| Formula | Symmetry | Functional | Refractive index at long wavelengths | Electronic permittivity | Refractive index at 589 nm | Birefringence at long wavelengths | Birefringence at 589 nm | Abbe number |
|---|---|---|---|---|---|---|---|---|
| VCsBr₃ | P6₃/mmc, #194 | r²SCAN+U+rVV10 shifted to the HSE06 gap | 1.84 | 3.38 | 1.87 | 0.040 | 0.046 | 35 |